Computed values

- NaLiNb2O6 (R3): rSCAN (remark: doubtful: it includes the strain energy of another functional's geometry) ΔH$_{mix}$ relative to LiNbO$_{3}$ (R3c) and NaNbO$_{3}$ (R3c) 16.89 meV/atom